Calculated properties

SrMgOS (R3m, No. 160)
functional: HSE06@PBE
theoretical E_g^dir: 3.331 eV